RbHoSe2 (space group R-3m, #166) (absolute temperature 300 K) was studied in r2SCAN+rVV10, where its cubic forces at classical thermal displacements percent of harmonic equals 21, its four phonon percent of heat carrying phonons scattering equals 9 and its tunnelling percent of conductivity equals 2. Within r2SCAN, rutile-type magnesium dihydride (absolute temperature 300 K) is found to have a cubic forces at classical thermal displacements percent of harmonic of 20, a four phonon percent of heat carrying phonons scattering of 5 and a tunnelling percent of conductivity of 0.00. pyrite-type plumbic oxide (space group Pa-3, #205) (absolute temperature 600 K) was studied in r2SCAN, where its cubic forces at classical thermal displacements percent of harmonic equals 24, its four phonon percent of heat carrying phonons scattering equals 24 and its tunnelling percent of conductivity equals 22. Within r2SCAN+U, BaNiMo2O8 (space group R-3, #148) (absolute temperature 600 K) is found to have a cubic forces at classical thermal displacements percent of harmonic of 21, a four phonon percent of heat carrying phonons scattering of 24 and a tunnelling percent of conductivity of 42. HgGaSbTe (space group R3m) (at 300 K) was studied in r2SCAN+rVV10, where its cubic forces at classical thermal displacements percent of harmonic equals 21, its four phonon percent of heat carrying phonons scattering equals 30 and its tunnelling percent of conductivity equals 4. Rb2Al2Si3O10 (space group Fdd2, #43) (absolute temperature 300 K) was studied in r2SCAN, where its cubic forces at classical thermal displacements percent of harmonic equals 14, its four phonon percent of heat carrying phonons scattering equals 20 and its tunnelling percent of conductivity equals 44. Within r2SCAN, SrSnS3 (space group Cmcm, #63) (absolute temperature 600 K) is found to have a cubic forces at classical thermal displacements percent of harmonic of 26, a four phonon percent of heat carrying phonons scattering of 11 and a tunnelling percent of conductivity of 13. Ag2MgF8 (space group P21/c) (at 600 K) was studied in r2SCAN, where its cubic forces at classical thermal displacements percent of harmonic equals 27, its four phonon percent of heat carrying phonons scattering equals 25 and its tunnelling percent of conductivity equals 39. Ca3NiMnO6 (space group R-3c, #167) (absolute temperature 300 K) was studied in r2SCAN+U, where its cubic forces at classical thermal displacements percent of harmonic equals 14, its four phonon percent of heat carrying phonons scattering equals 6 and its tunnelling percent of conductivity equals 13. ZnAl4S7 (space group Pmn2_1, #31) (absolute temperature 300 K) was studied in r2SCAN+rVV10, where its cubic forces at classical thermal displacements percent of harmonic equals 17, its four phonon percent of heat carrying phonons scattering equals 15 and its tunnelling percent of conductivity equals 7. La4MnOS6 (space group P63mc) (at 300 K) was studied in r2SCAN, where its cubic forces at classical thermal displacements percent of harmonic equals 16, its four phonon percent of heat carrying phonons scattering equals 23 and its tunnelling percent of conductivity equals 52. Within r2SCAN, Ca5V3O12F (space group P-1) (at 300 K) is found to have a cubic forces at classical thermal displacements percent of harmonic of 15, a four phonon percent of heat carrying phonons scattering of 20 and a tunnelling percent of conductivity of 64.